First-principles data

When Cs2Cu5Se4 in No. 63 (r2SCAN structure, axes a < c < b) is calculated with r2SCAN meta-GGA, the resistivity–mean free path product for transport along a, constant-λ approximation is 19.4 ×10⁻¹⁶ Ω m², the (ρ₀λ)_b, constant mean free path is 620 ×10⁻¹⁶ Ω m², the resistivity–mean free path product for transport along c, constant-λ approximation is 154 ×10⁻¹⁶ Ω m² and the constant-mean-free-path ρλ (harmonic mean over the three principal axes) is 50.2 ×10⁻¹⁶ Ω m².
We ran LAK on r2SCAN geometries on an In atom (bonded to 4 O; 3.17 Å from the defect) at an O vacancy holding one H (charge -1; as H on metal; the missing O was bonded to 1 In, 2 Ga and 1 Zn; nearest metals Zn at 1.6 Å, In at 2.0 Å, Ga at 2.3 Å, In at 3.2 Å and Ga at 3.4 Å) in amorphous InGaZnO4 with a low mass density of 5.24 g cm⁻³ (remark: such values missed their lab check, which had only other elements; a learned potential made the glass; it may ionize in a larger cell; metals trap two of the electrons, and in HSE06 such forms are almost never as stable as charge +1) and found that its quadrupole coupling constant C_Q of ¹¹⁵In is 238 MHz.
When the etch reaction Ru(s) + 2 CO(g) → Ru(CO)2(g) of bulk Ru in P63/mmc is calculated with RPBE//r2SCAN+rVV10 (remark: only r2SCAN+rVV10 has a lab check's verdict), the overall reaction energy per removed atom is 1.78 eV.
When the bcc Mo(110) / Al2Mo-terminated R-3c Al5Mo(0001) junction (listed from the bottom up, matched at 15:5 surface cells, strained by up to 2.7%, close-packed rows parallel) is calculated with r2SCAN + Landauer transport (remark: this method missed its lab check on sharp joins of pure metals; an idealized interface), the RA is 3.11 fΩ m², the mean probability of electron backscattering into the lower Mo for incidence from that side is 82.0 %, the averaged electron reflection probability from the overlying Al5Mo side is 46.9 % and the Landauer conductance per unit cross-sectional area is 0.2076 ×10¹⁵ S/m².
When the reaction acac* + H2O2* → Hacac* + OOH* on Rh(111) (Hacac: acetylacetone (enol), acac: acetylacetonate) is calculated with harmonic transition-state theory on r2SCAN+rVV10//rev-vdW-DF2 (remark: the same calculation in rev-vdW-DF2 missed its lab check on barriers; a bond is so stretched that an adsorbate may be little more than its pieces; the path may rise further; only an estimate, as no saddle converged; the slab's lower magnetic state isn't used), the common logarithm of the rate constant of the back reaction in s⁻¹ per site, at 300 °C and unit coverages is 11.8.
When dissociative electron ionisation of an isolated RhHF2 molecule giving neutral RhF2, H⁺ and 2 outgoing electrons is calculated with PBE0-D3(BJ)//ωB97X-D3(BJ) (remark: not checked against measurements), the thermochemical reaction threshold ΔE(0 K) is 15.66 eV.
We ran r2SCAN with HSE06 band edges on the Pt interstitial (Pt(i)) in α-quartz SiO2 (remark: a lower state may be missing; spin-orbit coupling matters here, and is left out; less sure for a partly filled d or f shell; an unsure finite-size correction; the host's gap may be too narrow) and found that its (2+/1+) charge transition level above the VBM is 1.59 eV and its (2+/1+) charge transition level below the CBM is 6.20 eV.
When an O atom (bonded to 2 In and 1 Zn; to 2 In and 2 Zn without the defect; 3.29 Å from the defect) at an O vacancy (charge +2; the missing O was bonded to 2 In and 1 Ga; nearest metals Ga at 2.4 Å, In at 2.6 Å, Ga at 3.2 Å, In at 3.3 Å and Zn at 3.4 Å) in amorphous In-Ga-Zn-O (In:Ga:Zn = 3:1:2) is calculated with LAK on r2SCAN geometries (remark: such values missed their lab check; a learned potential made the glass), the electric quadrupole coupling constant C_Q of the O-17 nucleus is 3.54 MHz.
When the band of the symmetric B-H stretch of BH2 bonded to two Si (one mode per cell) at the reacting site after the step B2H6(g) → BH3* + BH3(g) (at the two atoms of one dimer (bare Si and bare Si)) on otherwise H-passivated Si(001)-(2×1) surface (2.4 nm² cell) is calculated with rev-vdW-DF2 (remark: not checked against measurements; the product may have lower forms), the per-cell infrared absorption intensity for light polarized normal to the surface is 20 km/mol.
We ran r2SCAN with HSE06 band edges + a polaron self-interaction correction on a substitutional Na impurity at the Al site (NaAl) in YAG (Y3Al5O12) (on the 16a site with 6 O neighbours at a mean 1.92 Å, in the growth that favours it most, with chemical potentials relative to the elements of -2.21 eV for Na and -6.85 eV for Al) (remark: a lower state may be missing; not checked against measurements) and found that its formation energy (charge -1, Fermi level at VBM) is 5.79 eV.
When the fourth transition state in the aqueous cleavage of the Si-O bond of SiF3-OSiH3 (a cluster model of SiO2) by water (helped by H3PO4) (3 further explicit waters, etchant at 1 mol/L, associative path; at this point: Si-O breaks) is calculated with ωB97M-V/SMD//B3LYP-D4, the Wiberg bond order (WBO) of the silicon–oxygen bond to the leaving group is 0.12, the IAO net charge q(Si) of the central atom is 2.08 e and the IAO charge on the leaving O is -0.89 e.
When the gas-phase ion-pair formation e⁻ + MoMeCl → MoCl⁺ + CH3⁻ + e⁻ is calculated with ωB97M-V//ωB97X-D3(BJ) (remark: not checked against measurements), the thermochemical reaction threshold ΔE(0 K) is 10.26 eV.
We ran HSE06 hybrid DFT on the N-Al pair (N(i)–Al(Ga)) in hexagonal GaN (charge +2, spin 1/2, about C1 symmetry, nucleus: N with 1 N at 1.18 Å and 1 Al at 1.91 Å, part of the defect and with the most spin) and found that its net p-electron spin within the atom's projector augmented-wave sphere is 0.363 electrons.
When solid Y2(C4H14NSi2)6 (C4H14NSi2 has SMILES C[SiH](C)[N-][SiH](C)C) (molecular crystal, space group P-1, 2 formula units per primitive cell) is calculated with rev-vdW-DF2, the dens. is 1.257 g/cc and the lowest optical phonon frequency ω_opt(Γ) is 19 cm^-1.
When an O atom (bonded to 2 In and 2 Ga at 1.86 to 2.27 Å) in amorphous In-Ga-Zn-O (In:Ga:Zn = 2:1:1) (defect-free, quenched sample 1) is calculated with LAK on r2SCAN geometries (remark: such values missed their lab check; a learned potential made the glass), the electric quadrupole coupling constant C_Q of the O-17 nucleus is 2.23 MHz.
When a substitutional Al impurity at the Sn site (AlSn) in rutile SnO2 in No. 136 is calculated with HSE06 hybrid DFT (remark: a charge may not be stable; not checked against measurements), the ZPL of the conduction-band-to-defect transition (initial charge state 0) is 2.11 eV, the reorganization energy for electron capture by the q = 0 defect is 1.19 eV, the mean energy of the phonons coupled to electron capture by a center of charge 0 is 56 meV, the lower-bound Huang-Rhys factor for capture of an electron by the defect with charge 0 is 21.2, the classical barrier height Eb for radiationless electron capture at defect charge 0 is 0.17 eV and the free-to-bound emission peak (radiative electron capture, initial q = 0) is 0.91 eV.
We ran HSE06 hybrid DFT on a vacancy of In in CuAu-I ordered InGaAs2 in P-4m2 (net spin 1 μB at charge 0 and 2 μB at charge -1) and found that its acceptor ionization energy (0/1-) is 0.02 eV and its (0/1-) charge transition level below the CBM is 0.61 eV.
When the reaction Ir(acac)(CO)2* + O* → Ir(CH3C(O)CC(CH3)O)(CO)2* + OH* on Ir(111) precovered with 7.4 O per nm² (1.61 nm² cell, acac: acetylacetonate) is calculated with harmonic transition-state theory on r2SCAN+rVV10//rev-vdW-DF2 (remark: the same calculation in rev-vdW-DF2 missed its lab check on clean surfaces' barriers; may be too fast, as any rise to the separated fragments isn't counted), the log10 of the forward rate constant in site⁻¹ s⁻¹ at 200 °C and unit coverages is -3.6, the log10 of the forward rate constant in site⁻¹ s⁻¹ at 300 °C and unit coverages is -1.0 and the log10 of the forward rate constant in site⁻¹ s⁻¹ at 400 °C and unit coverages is 0.9.
We ran transition-state theory with Eckart tunneling on PBE0-D3(BJ)//ωB97X-D3(BJ) (ωB97X-V for some structures) on the gas-phase silylation reaction Mo(N(CH3)2)4 + SiH4 → Mo(N(CH3)2)3(SiH3) + HN(CH3)2 (remark: not checked against measurements; needs a change of spin, so may be far slower) and found that its log10 of the HPL rate coefficient (cm³ molecule⁻¹ s⁻¹) on the singlet PES at 100 °C is -27.7, its log10 of the HPL rate coefficient (cm³ molecule⁻¹ s⁻¹) on the singlet PES at 200 °C is -24.8, its log10 of the HPL rate coefficient (cm³ molecule⁻¹ s⁻¹) on the singlet PES at 300 °C is -22.7 and its log10 of the HPL rate coefficient (cm³ molecule⁻¹ s⁻¹) on the singlet PES at 400 °C is -21.3.
We ran rev-vdW-DF2//r2SCAN+rVV10 on the removal of one surface atom as SO(g) on MoS2 monolayer after replacement of 0.7 S/nm² with 2 O per S (1.40 nm² cell) (remark: not checked against measurements; an upper bound) and found that its removal energy of the most easily removed site found, with surface species providing any ligands is 3.67 eV.
When an O vacancy near the interface of amorphous HfO2 on amorphous InGa3Zn2O8 (4.0 Å into the amorphous InGa3Zn2O8 from interface 2, at a site bonded to 1 Ga + 3 In) is calculated with HSE06 hybrid DFT (remark: one site in one model; one charge is only metastable; the glass itself may hold the carrier; the defect moves or rebonds away from this site; includes a wider rearrangement of the stack; not converged with the cell's size; a lower structure may be missing; this method missed its lab check), the ε(+2/+1) − E_VBM, a-InGa3Zn2O8 is 3.05 eV, the Ec − E(+2/+1), amorphous InGa3Zn2O8 is -0.19 eV, the ε(+2/+1) − E_VBM, a-HfO2 is 2.86 eV and the Ec − E(+2/+1), amorphous HfO2 is 2.69 eV.
When a substitutional nitrogen impurity (N_O) in an amorphous oxide of In and Zn in the atomic ratio 2:1 (charge +1, as N bonded to an O, with O bonded to In at 2.10 Å, In at 2.40 Å, and N bonded to Zn at 1.91 Å, In at 2.21 Å, In at 2.22 Å) is calculated with r2SCAN meta-GGA (remark: a learned potential made the glass), the O–N distance is 1.516 angstrom, the highest defect-mode frequency in the harmonic, fixed-host approximation is 783 cm^-1, the Bader charge q_Bader of that O is -0.86 e and the Bader charge q_Bader of that N is -0.85 e.
When SiF2I on (010)-oriented NiSi with a mixed Ni/Si terminating layer (crystal axes chosen so that b < a < c) is calculated with optB88-vdW//rev-vdW-DF2 (remark: the same calculation in rev-vdW-DF2 missed its lab check), the E_form using HF, SiH4, HI and H2 gases as references is -4.41 eV.
We ran transition-state theory on HSE06-D3(BJ)//r2SCAN+rVV10 on the reaction C4H12NOSi* + H* → C4H13NOSi at a full inhibitor layer of bis(dimethylamino)dimethylsilane (bound by SiMe2(NMe2)2 + H* → SiC4H12N* + C2H7N; 2.0 per nm²) on amorphous TiO2 film surface with an areal OH density of 4.1/nm² (1.46 nm² cell) (remark: r2SCAN+rVV10 missed its lab check on layers' densities and losses; one patch of a glass that a learned potential made) and found that its Ea for desorption of the gaseous product (Arrhenius, 250 °C) is 1.42 eV and its 250 °C desorption rate constant of the gaseous product, as log10(k/s⁻¹) is 6.5.
We ran r2SCAN on r2SCAN+rVV10 geometries on a t-ZrO2 (001) slab in vacuum (P42/nmc, 6 cation layers) (indexed on a 3.6 × 3.6 × 5.2 Å cell, in-plane lattice relaxed, with areas as cut, bare) (remark: not checked against measurements) and found that its E_rel of the parent crystal (reference: bulk monoclinic P21/c) is 79.8 meV per cation.
When the reaction H2O + Ga(OH)2(NHGa(OH)2(H2O))(H2O) → Ga(OH)2(NH2)(H2O) + Ga(OH)3(H2O) in water (undissociated molecules at 1 mol/L in pure water, no explicit solvent) is calculated with DLPNO-CCSD(T)/CBS//B3LYP-D4 plus ωB97M-V/SMD solvation (remark: checked against only a few measurements), the change in Gibbs energy on reaction at 25 °C is -15.6 kJ/mol.
We ran r2SCAN with HSE06 band edges on the As interstitial (As(i)) in bixbyite Sc2O3 (remark: a lower state may be missing; the guest may have taken a host atom's site; the host's gap may be too narrow) and found that its (1+/3-) charge transition level above the VBM is 3.96 eV and its (1+/3-) charge transition level below the CBM is 1.74 eV.
We ran DD-r2SCAN on the Ta interstitial (Ta(i)) in m-HfO2 (net spin 1 μB at charge -2 and 0 μB at charge -3) (remark: one charge is never the lowest (negative U); such values missed their lab check) and found that its vertical optical ionization energy, electron to the conduction band, initial charge state -3 is 1.21 eV.
When the reaction MoCp(CO)2(NO)* → Mo(CO)2(NO)* + (Cp)* on Mo(111) is calculated with rev-vdW-DF2 (remark: this method missed its lab check; it probably has a faster way to split), the activation barrier relative to the adsorbed reactant is 0.75 eV and the Ea,app (from the gas-phase reactant) is -4.74 eV.
When interstitial O in non-crystalline In-Ga oxide of metal ratio In:Ga = 2:1 (at a site where it rests at charge 0 as a peroxide ion, with O bonded to Ga at 1.98 Å, In at 2.30 Å, In at 2.32 Å, and O bonded to Ga at 2.13 Å, In at 2.13 Å) is calculated with HISS (remark: a learned potential made the glass; not checked against measurements, and a related check on crystals missed; a single hole may be bound too weakly; one site in one model), the (0/1-) charge transition level below the CBM is 0.96 eV, the (1-/2-) charge transition level below the CBM is 1.97 eV, the acceptor ionization energy (0/1-) is 2.34 eV and the (1-/2-) charge transition level above the VBM is 1.33 eV.
We ran transition-state theory on ωB97M-V//PBE0-D3(BJ) on the gas-phase reaction Ru(EtCp)(dmpd) + NH3 → Ru(dmpd)(NH2) + EtCpH (dmpd: 2,4-dimethylpentadienyl) (remark: not checked against measurements; the saddle lies below the separated products; the barrier from the reactants' complex may be much higher) and found that its lg(k′/s⁻¹) at 200 °C and 100 Pa coreactant partial pressure, pseudo-first-order is -20.5, its lg(k′/s⁻¹) at 300 °C and 100 Pa coreactant partial pressure, pseudo-first-order is -16.6 and its lg(k′/s⁻¹) at 400 °C and 100 Pa coreactant partial pressure, pseudo-first-order is -13.8.
When H atom transfer from adsorbed CHOH to the Si-terminated NbSi2(10-12) surface, leaving HCO* is calculated with r2SCAN+rVV10//rev-vdW-DF2 (remark: the same calculation in rev-vdW-DF2 missed its lab check; the surface itself rearranges), the activation barrier relative to the adsorbed reactant is 0.56 eV.